ωB97M-V//r²SCAN+rVV10 predicts that the reaction SiH4(g) + H* → SiH3* + H2(g) (exchange with a surface group; the molecule's Si atom gives one of its own H atoms to the leaving group, and takes the surface's) at a surface Si atom on H-terminated Si(001)-(2×1) under −3.0% in-plane strain (2.22 nm² surface cell) (remark: not checked against measurements) has an activation barrier relative to the adsorbed state of 2.50 eV, an apparent activation energy (TS relative to the separated reactants) of 2.31 eV, a reverse barrier from the adsorbed products of 2.46 eV and an energetic span of the reaction path, desorption included (largest rise from any state to a later one) of 2.50 eV.

HSE06-D3(BJ)//r²SCAN+rVV10 gives the reaction O-H* + MoOCl4 → O-MoOCl3* + HCl at a full inhibitor layer of acetylacetone (enol) (bound by Hacac + OH* → C5H7O2* + H2O; 3.6 per nm²) on a-Al₂O₃ with an OH site density of 7.2 sites/nm² (1.11 nm² supercell) (remark: not checked against measurements; from a constrained structure, not a true saddle; one patch of a glass that a learned potential made; the adsorbed precursor is ionized, so this holds only at about one per cell; the slab has a lower form) an activation energy from the adsorbed state of 2.15 eV.

ωB97M-V//r²SCAN+rVV10 with a CCSD(T) cluster correction predicts that the reaction O-H* + GaMe3 → O-GaMe2* + CH4 (first ligand exchange) on α-cristobalite SiO₂(101) terminated by 4.9 non-geminal single silanol groups per nm² (1.63 nm² surface cell) (remark: r2SCAN+rVV10 missed its lab check on barriers) has an activation barrier relative to the adsorbed state of 0.92 eV, an apparent activation energy (TS relative to the separated reactants) of 0.12 eV, a reverse barrier from the adsorbed products of 1.78 eV and an energetic span of the reaction path, desorption included (largest rise from any state to a later one) of 0.92 eV.

rev-vdW-DF2//r²SCAN+rVV10 predicts that the reaction N-H* + Hf(OiPr)4 → N-Hf(OiPr)3* + iPrOH (Hf(OiPr)4 = tetraisopropoxohafnium) at a full inhibitor layer of acetic acid (bound by AcOH + NH2* → C2H3O2* + NH3; 4.3 per nm²), less one molecule per cell, on amorphous Si₃N₄ with 4.3×10¹⁴ cm⁻² NH₂ and 4.3×10¹⁴ cm⁻² NH (1.16 nm² supercell) (remark: not checked against measurements; crowded by its periodic images; its edge-sharing tetrahedra may be unusually reactive; one patch of a glass that a learned potential made; the slab has a lower form) has an activation energy from the adsorbed state of 1.18 eV.

rev-vdW-DF2//r²SCAN+rVV10 predicts that the reaction O-Hf(NMe2)3* + H2O → O-Hf(NMe2)2(OH)* + HNMe2 (co-reactant's ligand exchange; following O-H* + Hf(NMe2)4 → O-Hf(NMe2)3* + HNMe2; the grafted Hf is bonded to one O and one OH of the surface) on amorphous HfO2 with 6.7 OH per nm² (1.19 nm² cell) (remark: r2SCAN+rVV10 missed its lab check on barriers; a barrierless path may exist; one patch of a glass that a learned potential made; the barrier may be largely the molecule's release from another site) has an activation barrier relative to the adsorbed state of 0.12 eV, an apparent activation energy (TS relative to the separated reactants) of -0.60 eV, a reverse barrier from the adsorbed products of 0.68 eV and an energetic span of the reaction path, desorption included (largest rise from any state to a later one) of 0.44 eV.

HSE06-D3(BJ)//r²SCAN+rVV10 predicts that the reaction Mo(MeCp)(CO)2(NO) → Mo(MeCp)(CO)(NO)* + CO (Mo(MeCp)(CO)2(NO) = dicarbonyl(methylcyclopentadienyl)(nitrosyl)molybdenum) on amorphous TiO2 with 4.1 OH per nm² (1.46 nm² cell) (remark: r2SCAN+rVV10 missed its lab check on barriers; one patch of a glass that a learned potential made) has an activation energy from the adsorbed state of 1.48 eV and an apparent barrier (transition state vs. separated reactants) of 0.28 eV.

HSE06-D3(BJ)//r²SCAN+rVV10 with a CCSD(T) cluster correction gives the reaction SnCl2(g) + H* → SnHCl2* (insertion in a surface bond) at a surface Ge atom next to Ge on H:Si(001)-2×1 (2.36 nm² supercell) (remark: not checked against measurements) an energy barrier relative to the adsorbed reactants of 1.52 eV, a ΔE‡ relative to separated reactants of 0.83 eV, a reverse activation energy of 1.53 eV and an effective barrier (largest climb from any state to a later one along the reaction path) of 1.52 eV.

optB88-vdW//r²SCAN+rVV10 predicts that the reaction triazole → C2H2N3* + H* (by C-H scission; triazole = 1,2,4-triazole) on bare (110) face of molybdenum (1.12 nm² supercell) (remark: r2SCAN+rVV10 missed its lab check on barriers) has an activation energy from the adsorbed state of 0.84 eV and an apparent barrier (transition state vs. separated reactants) of -1.20 eV.

RPBE//r²SCAN+rVV10 gives the reaction SiH4(g) → SiH3* + H* (dissociative adsorption; SiH3 goes to the C atom and H to the Si atom) at two bonded surface atoms (bare Si and bare C) on 4H-SiC(112̄0) that is otherwise covered with H (1.07 nm² surface cell) (remark: r2SCAN+rVV10 missed its lab check on barriers) an activation barrier relative to the adsorbed state of 0.21 eV, an apparent activation energy (TS relative to the separated reactants) of 0.38 eV, a reverse activation energy of 2.19 eV and an overall reaction barrier, maximum energy rise from any state to a subsequent state of 0.38 eV.

HSE06-D3(BJ)//r²SCAN+rVV10 predicts that the reaction CH3* → CH2* + H* (decomposition of an adsorbed fragment; the group's H moves to a surface C atom that is two bonds from its site) at two neighbouring top atoms (C-CH3 and bare C) on otherwise H-covered diamond(111) (0.88 nm² cell) (remark: r2SCAN+rVV10 missed its lab check on barriers) has an activation energy of 1.26 eV and a reverse activation energy of 1.23 eV.

RPBE//r²SCAN+rVV10 predicts that the reaction TiCl4 → TiCl3* + Cl* on bare Ru(0001) (1.01 nm² cell) (remark: r2SCAN+rVV10 missed its lab check on barriers; a higher saddle may lie on the way; other bonds change too) has an activation energy from the adsorbed state of 0.15 eV and an apparent barrier (transition state vs. separated reactants) of -0.75 eV.

HSE06-D3(BJ)//r²SCAN+rVV10 gives the reaction SiH2Cl2(g) → SiHCl2* + H* (dissociative adsorption) at the two atoms of one dimer (bare Si and bare Si) on clean Si₀.₂₅Ge₀.₇₅(001)-(2×1) (2.51 nm² surface cell) (remark: r2SCAN+rVV10 missed its lab check on barriers; one random arrangement of the alloy) an activation barrier relative to the adsorbed state of 0.22 eV, an apparent activation energy (TS relative to the separated reactants) of -0.35 eV, a reverse activation energy of 2.10 eV and an overall reaction barrier, maximum energy rise from any state to a subsequent state of 0.22 eV.